PBEsol (partly with r2SCAN force constants) + T-matrix and Boltzmann transport predicts that Be on the Hf site in monoclinic hafnium oxide (charge state -2, off-site Be (interstitial–vacancy-like), free-carrier scattering neglected, defect concentration 1×10²⁰ cm⁻³) (remark: the same calculation in r2SCAN missed its lab check on dopants that give free carriers; the defect's scattering is probably a little low; the host's anharmonic force constants fit less well than usual) has a mode-averaged phonon-defect scattering rate at 1.5 THz with only the interatomic force constants (IFCs) perturbed of 28 ns⁻¹, a mode-averaged phonon-defect scattering rate at 2 THz with only the interatomic force constants (IFCs) perturbed of 160 ns⁻¹, a mode-averaged phonon-defect scattering rate at 3 THz with only the interatomic force constants (IFCs) perturbed of 86 ns⁻¹, a mode-averaged phonon-defect scattering rate at 4 THz with only the interatomic force constants (IFCs) perturbed of 79 ns⁻¹, a mode-averaged phonon-defect scattering rate at 6 THz with only the interatomic force constants (IFCs) perturbed of 90 ns⁻¹ and a mode-averaged phonon-defect scattering rate at 8 THz with only the interatomic force constants (IFCs) perturbed of 94 ns⁻¹. r2SCAN+rVV10//rev-vdW-DF2 gives MoCl5(ads) → MoCl4(ads) + Cl(ads) on Mo3Si(110) (Si termination, I precoverage 5.2 nm⁻²) (slab area 1.35 × 10⁻¹⁴ cm² per cell) (remark: the same calculation in rev-vdW-DF2 missed its lab check on clean surfaces' barriers; an adsorbed state may be short-lived) a forward barrier Ea,fwd, referenced to the adsorbed reactant of 0.44 eV. HSE06 on r2SCAN geometries gives an O atom (bonded to 2 Ga and 2 Zn; 2.73 Å from the defect) at interstitial H (charge +1; as a hydroxyl; nearest metals Zn at 2.3 Å, In at 2.5 Å, Zn at 2.6 Å, Ga at 2.6 Å and Zn at 2.8 Å) in amorphous InGaZnO4 (a-InGaZnO4) (remark: such values missed their lab check; a learned potential made the glass) an oxygen-17 quadrupolar coupling C_Q of -4.48 MHz. PW6B95-D3(BJ)//ωB97X-D3(BJ) predicts that the gas-phase formation of SiCl3OCHO and H2 from SiHCl3 and HCOOH by protonolysis has a ΔHr(T = 298 K) of -71.5 kJ mol⁻¹.